compound & symmetry & system & method & remark & result & observed \\
\hline
Bi$_2$HgSn$_2$ & #2 & (001) face, 11.5 Å film & hybrid DFT (HSE06) & - & mean density of states in a window of roughly ±0.2 eV centred on E$_F$ 0.480 states/eV per atom & - \\
ICl & Cmcm & - & DFT-LDA & - & calculated maximum gap around the Fermi energy 1.373 eV; calculated HOMO-LUMO gap 1.373 eV & - \\
Pb$_2$GeBr$_6$ & #162 & - & DD-r²SCANH & - & calculated band gap 3.5 eV & - \\
Nb4N5 & I4/m & Sn substituting for Nb, 1 in 16 & DFT (PBEsol) & - & mean density of states in a window of roughly ±0.4 eV centred on E$_F$ 0.236 states/eV per atom & - \\
AlCuCoRu & #216 & (110) face, 8.2 Å film & DFT (PBEsol) & - & calculated band gap 0.0 eV & - \\
SnPdS & #29 & (010) face, 18.3 Å film & DFT-LDA & doubtful: it includes the strain energy of another functional's geometry & surface energy γ 1.1 J/m^2 & - \\
SnHf$_2$GeO$_8$ & #119 & - & MACE-MPA-0+D3(BJ) (machine-learned potential) & - & polycrystalline transverse sound velocity 2.772 km/s; Debye temperature from elastic constants 400.7 K & - \\
TaZrBa$_2$O$_6$ & #225 & - & hybrid DFT (HSE06) & - & incompressibility 179 GPa & - \\
MnP-type palladium monosilicide & - & (110) face, 7.3 Å film & DFT (r2SCAN) & - & calculated band gap 0.0 eV & bulk PdSi (B31, Pnma): band gap = 0 eV (a metal, no gap) \\
Ti2Si2MoC5 & R3m & neutral Ti-on-Si antisite (site 2 of 2), 40-atom cell, from the pure elements & mBEEF & doubtful: it includes the strain energy of another functional's geometry & E$_{form}$ -0.1 eV & - \\
Th$_2$S$_2$SeH$_2$ & - & substitutional As impurity at the Se site in a sheet, 1 in 4 & rMS-RPBEl & - & net magnetic moment of the simulation cell (spin only) 1 μ_B; largest atomic spin magnetic moment 0.200 μ_B & - \\
BaCs$_2$I$_4$ & #12 & (001) face, 9.3 Å film & DFT (r2SCAN) & - & calculated band gap 3.9 eV & - \\
chalcopyrite cadmium tin diphosphide & #122 & substitutional Au impurity at the Cd site, 1 in 8 & DFT (PBEsol) & - & energy of substitution 0.7 eV & - \\
Mo2S3Te & Pmm2 & Fe substituting for Mo (site 4 of 4), 1 in 8 & vdW-DF-C09 & - & largest atomic spin magnetic moment 1.885 μ_B & - \\
Hf$_3$Ge$_2$ & #127 & substitutional Re impurity at the Ge site, 1 in 12 & MS-B86bl & doubtful: it includes the strain energy of another functional's geometry & energy of substitution 2.3 eV & - \\
Ca$_2$BaO$_3$ & #164 & - & DFT (PBEsol) & - & volume 16 Å³ per atom & - \\